When a two-dimensional structure of ordered AlTe₀.₅Se₀.₅ (space group #160) (1 layer) is calculated with r2SCAN+rVV10 (remark: doubtful), the electron affinity is 3.60 eV.
When a neutral Al-on-P antisite (Al_P) in ordered Al₀.₂₅Ga₀.₇₅P (space group #215) (32-atom cell) is calculated with PBEsol (remark: doubtful: the moment doesn't fit the electron count, so bands are partly filled on this k-mesh), the net spin moment of the cell is 0.887 μB and the largest spin moment on one atom is 0.072 μB.
When TiVMnCo (space group #99) is calculated with PET-OMat-S (machine-learned potential), the elastic constant C44 is 68.58 GPa, the Poisson's ratio (Hill average) is 0.315, the longitudinal speed of sound in a polycrystal is 6.402 km/s, the transverse speed of sound in a polycrystal is 3.328 km/s and the elastic Debye temperature is 477.9 K.
When Au₂SbAsO₈ (space group #5) is calculated with PBEsol, the mean electron effective mass is 2.20 m_e.
When a Ru substitutional on Ta (Ru_Ta) in TaNbO₅ (space group #6) (under +2.4% of biaxial strain in the (001) plane (on the ordered crystal's own axes), 1 in 4) is calculated with LDA (remark: doubtful: it includes the strain energy of another functional's geometry), the substitution energy is 7.83 eV.
When ditantalum pentoxide (space group #59) is calculated with PBEsol, the lattice constant a is 3.845 Å, the lattice constant b is 13.02 Å, the lattice constant c is 3.867 Å, the density is 7.584 g/cm³, the mean distance to the nearest neighbour is 1.931 Å and the shortest distance between two atoms is 1.903 Å. As measured, Ta2O5 (orthorhombic) has a density of 8.27 g/cm³.
When a film, in (112̄0) orientation, of molybdenum monophosphide (about 10 Å thick, with Sb for the outermost P) is calculated with PBEsol, the density of states within about 0.2 eV of the Fermi level is 0.776 states/eV per atom.
We ran rev-vdW-DF2 on a two-dimensional structure of AgCrP₂Se₆ (space group #5) (2 layers) and found that its mean electron effective mass is 0.55 m_e.
We ran r2SCAN on a two-dimensional structure of MoSeTe (space group #160) (2 layers) (remark: doubtful) and found that its ionization energy is 5.62 eV.
We ran PBE+D3(BJ) on CaMg₃Cl₈ (space group #12) and found that its formation energy is -2.13 eV/atom.
When a Bi substitutional on Te (Bi_Te) in magnesium telluride (space group #36) (under +1.5% of biaxial strain in the (10-10) plane, 1 in 16) is calculated with MS2 (remark: doubtful: it includes the strain energy of another functional's geometry), the substitution energy is 2.91 eV.
We ran PBE on FePdPb₄ (space group #97) and found that its density of states within about 0.4 eV of the Fermi level is 0.751 states/eV per atom, its spin polarisation near the Fermi level is -39.97 % and its largest spin moment on one atom is 2.559 μB.
When cubic indium monophosphide (space group #216) is calculated with PBE+D3(BJ), the calculated smallest direct gap is 0.661 eV. In the lab, InP (F-43m) shows a band gap of 1.34 eV (298 K).
When a (100) film of HfO2 (about 9 Å thick, with Zr for the outermost Hf) is calculated with PBEsol, the ionization energy is 4.98 eV.
When a (111)-oriented surface of copper (space group #225) (12.4 Å film) is calculated with r2SCAN, the work function is 4.90 eV. When it is measured, the work function is 4.94 eV (fcc, single crystal, (111) face, photoemission).
When a B substitutional on Si (B_Si) (site 1 of 2) in ordered Ge₀.₂Si₀.₈C (space group #44) (25% B) is calculated with MS2, the calculated widest gap near the Fermi level is 1.218 eV and the calculated gap between filled and empty levels is 0.000 eV.
When a (101̄0)-oriented surface of wurtzite zinc monosulfide (space group #186) (9.8 Å film) is calculated with HSE06@PBE, the ionization energy is 6.77 eV. Measurements on ZnS (phase not stated) find an ionisation energy of 7.5 eV (photothreshold).
When Cd substituting for Ga (site 3 of 4) in Li2Ga2AlGe (space group P1) (1 in 8) is calculated with PBEsol, the substitution energy is 0.48 eV.
We ran PBE+D3(BJ) on a two-dimensional structure of ordered SnS₁.₅Se₀.₅ (space group #8) (2 layers) and found that its mean distance to the nearest neighbour is 2.606 Å, its height between the outermost atoms is 9.066 Å and its mean spacing of the layers is 5.845 Å.
When InGaAlN3 (space group Cm) is calculated with PET-MAD-S 1.6 (machine-learned potential), the bulk modulus is 179 GPa.
We ran PBE on Zn2SnGeN4 (space group Pc) and found that its shear modulus (Hill average) is 76.78 GPa and its Young's modulus (Hill average) is 195.7 GPa.
When W substituting for Hf in HfTiGe2Si2 (space group F222) (25% W) is calculated with r2SCAN, the density of states within about 0.4 eV of the Fermi level is 0.292 states/eV per atom.
We ran PBE on the (11-20) surface of Pb2SnS2Te (space group P3m1) (6.5 Å film) and found that its mean distance to the nearest neighbour is 2.710 Å, its distance between the film's outermost nuclei is 4.566 Å and its shortest distance between two atoms is 2.536 Å.
When a Hg substitutional on In (Hg_In) in InGa₃Al₂N₆ (space group #115) (1 in 4) is calculated with r2SCAN (remark: doubtful), the net spin moment of the cell is 0.333 μB and the largest spin moment on one atom is 0.067 μB.
We ran PBE on the (0001) surface of β-Ge3N4 (space group P63/m) (4.7 Å film) and found that its ionization energy is 6.10 eV.
When Ba₂RuSnO₆ (space group #225) is calculated with MACE-MPA-0 (machine-learned potential), the formation energy is -2.05 eV/atom.
We ran MACE-MPA-0 (machine-learned potential) on Fe substituting for Co (site 1 of 2) in IrCo2NiSi4 (space group Pm) (1 in 8) and found that its substitution energy is 0.17 eV.
When a two-dimensional structure of Bi₆Te₅SSe₃ is calculated with PBEsol (remark: doubtful), the ionization energy is 5.91 eV.
We ran SCAN on potassium tellurate(IV) (space group #147) and found that its formation energy is -1.70 eV/atom.
We ran PBE+D3(BJ) on a sheet of vulcanite (CuTe) (space group Pmmn) (1 layer) and found that its formation energy is 0.09 eV/atom.
When Mo substituting for Ti in TiCoNiSi3 (space group R3m) (under -1% of biaxial strain in the (0001) plane (on the ordered crystal's own axes), 1 in 4) is calculated with PBE, the density of states within about 0.4 eV of the Fermi level is 0.269 states/eV per atom.
We ran PBEsol on the (110) surface of B2 FeRh (space group Pm-3m) (8.4 Å film) (remark: doubtful) and found that its density of states within about 0.2 eV of the Fermi level is 0.807 states/eV per atom.